[DFT-PBEsol] Ruddlesden-Popper Sr5Ti4O13 with 1 Al and 1 Nb substituting for Ti per 2 formula units, minimum-energy arrangement found, unstressed, SG C2, Ruddlesden-Popper parent axes a ≤ b, single domain, T = 0 K, fixed strain (remark: the same calculation in r2SCAN+rVV10 missed its lab check): ΔD/(ε_0 ΔE) along b between E = ±1 MV/cm = 123, induced dipole moment per unit volume along b in a 1 MV/cm field = 10.78 μC/cm2, b-axis energy storage density (ESD) at 1 MV/cm = 4.33 J/cm³
[hybrid DFT (HSE06)] CuAu-type GaInAs2, substitutional Ta on the Ga site (Ta(Ga)), spin magnetic moments of 0 and 1 μB in charge states +2 and +1, respectively (remark: such barriers missed their lab check, and real ones can be far lower): classical barrier for electron capture at charge state +2 (configuration-coordinate diagram) = 0.28 eV, Marcus activation energy for electron capture by the defect in charge state +2 = 0.28 eV, classical thermal barrier for hole capture from the 1D configuration-coordinate model, starting charge state +1 = 0.00 eV, activation barrier for capture of a hole at charge +1, Marcus model = 0.00 eV
[HISS] hexagonal La2O3 (space group P-3m1), Ni on La's site, net spin 1 μB at charge -2 and 0 μB at charge -3 (remark: it has rearranged away from the named sites; a lower electronic state was found; the carrier changes its orbital on the way; such barriers missed their lab check, and real ones can be far lower): classical barrier for electron capture at charge state -2 (configuration-coordinate diagram) = 0.20 eV, Marcus activation energy for electron capture by the defect in charge state -2 = 0.14 eV
[HSE06 on r²SCAN+rVV10 geometries] Ce-substituted Pca2₁ Hf0.5Zr0.5O2, 12.5% of cation sites, (111) film, 0% biaxial strain, one Hf14Zr14Ce4O64 SQS, lowest-barrier unconstrained switching path found, 32 f.u. (remark: not checked against measurements): energy barrier to polarisation reversal, ΔE_b = 37.3 meV per formula unit
[G0W0@ωB97X-D3(BJ)//ωB97X-D3(BJ)] gaseous CoMe(CO)2, name: dicarbonyl(methyl)cobalt (remark: not checked against measurements): IE of occupied level 1, numbered from the top with degenerate levels merged = 8.1 eV, IE of occupied level 2, numbered from the top with degenerate levels merged = 8.3 eV, IE of occupied level 3, numbered from the top with degenerate levels merged = 8.6 eV, IE of occupied level 4, numbered from the top with degenerate levels merged = 8.8 eV, IE of occupied level 5, numbered from the top with degenerate levels merged = 9.5 eV, IE of occupied level 6, numbered from the top with degenerate levels merged = 9.6 eV
[B3LYP-D4/C-PCM with no outer waters] aqueous-phase [Co(C2HO4)(H2O)5]2+, octahedral, singlet, ligand bound by 1 carboxyl O, protonated at carboxyl O; ligand, in any protonation state: oxalate: highest normal-mode frequency (harmonic) = 3760 cm^-1
[r²SCAN+rVV10] Y/Mo co-substituted Pca2₁ Hf0.5Zr0.5O2 (Y on 12.5% of cation sites, Mo on 6.25% of cation sites), unstressed, disorder represented by a single Hf13Zr13Y4Mo2O64 quasirandom cell (remark: not checked against measurements): lattice constant a = 5.290 angstrom, lattice parameter b = 5.074 angstrom, unit-cell parameter c = 5.094 angstrom
[DD-RSH-CAM] YAl3N4 (space group Cm), Bi on Y's site, an ordered alloy (remark: spin-orbit coupling matters here, and is left out): (+2/+1) defect level above the top of the valence band = 2.25 eV, (+2/+1) defect level below the bottom of the conduction band = 2.01 eV, (+1/0) defect level above the top of the valence band = 2.89 eV, donor ionization energy (+1/0) = 1.37 eV, acceptor ionization energy (0/−1) = 4.07 eV, (0/−1) defect level below the bottom of the conduction band = 0.19 eV
[r²SCAN ΔSCF on r²SCAN+rVV10 geometries] hydroxyl-covered wurtzite-type ZnO(0001) bearing 5.6 bridge-bonded OH groups per square nanometer, F atom (bonded to Mo, and to Zn of the surface) of intact adsorbed MoF6, adsorbed at a surface density of 0.92 × 10¹⁴ per cm² (remark: not checked against measurements; the slab has an unscreened polarization field; partly dissociated, with a bond stretched by over 18%; a bond of the surface opens): F 1s BE shift (reference: F attached to Mo in MoF6 vapor) = -5.92 eV, F 1s binding-energy shift excluding final-state relaxation, relative to F bound to Mo in gaseous MoF6 = -4.61 eV, F 1s BE shift due to final-state effects, referenced to F bound to Mo in MoF6 vapor = -1.31 eV
[LAK ΔSCF on r²SCAN geometries] amorphous In-Ga oxide (In:Ga = 1:2), O atom (neighbours Ga at 1.88 Å (which has 4 O), Ga at 1.93 Å (4 O), In at 2.12 Å (6 O); 2.1 Å from the defect) at an O vacancy (charge +2; the missing O was bonded to 3 In and 1 Ga; nearest metals Ga at 2.3 Å, In at 2.3 Å, In at 2.4 Å, In at 2.7 Å and Ga at 2.9 Å) (remark: not checked against measurements; a learned potential made the glass; without the cell's charged background, about 0.2 eV higher per unit of positive charge): O 1s XPS binding energy shift vs. the mean over O atoms in the defect-free film = 0.62 eV
[rev-vdW-DF2] Ir–hfac bond cleavage on Ir(100) (Ir(hfac)(CO)2* → Ir(CO)2* + hfac*), hfac: hexafluoroacetylacetonate (remark: this method puts whole depositions too far uphill): ΔE_r (each adsorbed species calculated separately) = -0.72 eV
[ωB97M-V with measured sublimation enthalpies] the reaction Pt(CH3)2(CO)2(g) + 2 H2O(g) → Pt(s) + 4 CO(g) + 5 H2(g) (remark: this method missed its lab check): reaction enthalpy ΔH at T = 298 K = 2.62 eV
[LAK ΔSCF on r²SCAN geometries] orthorhombic Hf0.5Zr0.5O2 MIM structure (W(001) electrodes, O excess of 6.0 atoms/nm²), O atom (bonded to 1 W at 2.03 Å and 2 Zr at 2.12 to 2.15 Å; 3.1 Å from the defect's centre; 2.2 Å into the orthorhombic Hf0.5Zr0.5O2 from the electrode's outer plane that the polarization points towards) at N on O's site (in the electrode's outer plane that the polarization points towards) in a stack (remark: atoms' shifts narrowly missed their lab check; one small model of the interface; the stack has a lower, rebuilt form; includes a wider rearrangement of the stack; atoms move off their sites): defect-induced shift in the O 1s binding energy of the same atom = 0.73 eV
[PBEsol ΔSCF on r²SCAN+rVV10 geometries] clean m-HfO2(-111), surface Hf atom (bonded to 6 O, and to Cl of the adsorbate; 1.3 Å below the adsorbate-free surface's top heavy atom; one of 4 alike) beside reacted SiMeCl3 (split into CH3Cl2Si (on Hf and O) and Cl (on Hf)), adsorbed at a surface density of 0.76 × 10¹⁴ per cm² (remark: its lab check passed, but had no case like this; its calibration, in a metal, may not carry over; other products may be lower; less sure for a transition metal in a compound): binding energy E_b of the hafnium 4f7/2 level with respect to the vacuum level of the surface without adsorbates (calibrated to one measured line) = 21.37 eV
[ωB97X-D3(BJ)] gas-phase TS for protolytic formation of GeClF3 from GeCl2F2 and HF with release of HCl, singlet pathway: forming H–Cl bond length = 1.56 angstrom, Mayer bond order of the forming H-Cl bond = 0.49
[rev-vdW-DF2] Me-amd adsorbed on Ru(10-15) precovered with 17.7 Si per nm², 1.69 nm² cell, Me-amd: N,N'-dimethylacetamidinate (remark: this method missed its lab check on clean surfaces; the surface itself rearranges; the layer rearranges into a lower form than its reference; the layer is metastable): ΔE_form with CH4, NH3 and H2 gases as the energy reference = 2.63 eV